| crystal | system | expt. | theory | remark | result |
|---|---|---|---|---|---|
| Al3Sc(111) on a V-terminated VB2(0001) (aluminium diboride type) substrate | - | - | r2SCAN+rVV10 | - | interfacial work of separation 4.02 J/m²; work of adhesion (lesser of the work of separation and twice the metal surface energy) 3.00 J/m²; contact angle (CA) 0 degrees; interfacial separation 2.17 Å |
| C2/m Nb2Se(100) on Fm-3m Rh(110) | - | - | r2SCAN+rVV10 | - | interfacial work of separation 3.39 J/m²; closest atomic contact across the interface 2.51 Å; CPD -0.51 eV |
| GaP0.125Sb0.875/In0.4375Al0.5625Sb, pseudomorphic on In0.1875Al0.8125Sb(001) | - | - | HSE06 + SOC | - | Ec(second layer) - Ec(first layer) 0.675 eV; Ev(first layer) - Ev(second layer) 0.284 eV; calculated bandgap of the first layer 0.202 eV; calculated bandgap of the second layer 1.161 eV |
| monazite-type LaVO4(001) with a tetragonal Hf3Si2(100) overlayer | - | - | r2SCAN+rVV10 | this method failed a lab check: work of separation | interfacial work of separation 2.36 J/m² |
| hexagonal V2AlC(0001)/cubic GeTe(111) interface | - | - | r2SCAN+rVV10 with HSE06 band edges | this method failed a lab check: a barrier's change between two metals on one substrate | φBn -0.14 eV; φBp 0.43 eV |
| cubic ZnS(110) deposited on cubic Si(110), fit 2 | - | the interface of Si with ZnS: valence band offset = 1.7 eV (in size, (001) face, Si(001) substrate) | r2SCAN+rVV10 with HSE06 band edges | this method missed its lab check | Ev(film) - Ev(substrate) -1.75 eV; Ec(film) - Ec(substrate) 0.54 eV |
| ScSi on Si(110) | - | - | DFT-r2SCAN | - | interfacial energy γ 1.02 J/m² |
| WS2/WSi2N4 vdW heterojunction | - | - | r2SCAN+rVV10 | - | interlayer binding energy 19.73 meV/Å^2; interlayer spacing 3.349 Å; interlayer dipole step 0.117 eV |
| zircon-type ZrSiO4(110) with a chalcopyrite CuAlTe2(001) overlayer | - | - | r2SCAN+rVV10 | - | interfacial work of separation 0.12 J/m²; closest atomic contact across the interface 3.22 Å; dipole potential step across the interface -0.04 eV |
| monolayer MoSi2N4 on Ta2Se | - | - | r2SCAN+rVV10 with HSE06 band edges | this method failed a lab check: a barrier's change between two contacts, against spectra | φBn 0.254 eV; φBp 2.123 eV |
| orthorhombic CdP2(010) with a cubic MgTe2(100) overlayer | - | - | r2SCAN+rVV10 | - | interfacial work of separation 0.52 J/m²; closest atomic contact across the interface 2.66 Å; dipole potential step across the interface 0.89 eV |
| fluorine interstitial at the NiSi(001)/Si(001) interface | 1.12×10¹⁴ per cm² | - | DFT-HSE06 | another sort of site lies lower; a nearly equal site gives another shift; an idealized interface; the same calculation in r2SCAN failed its lab check | n-type SBH modulation by the interfacial dopant, relative to the undoped contact 0.02 eV |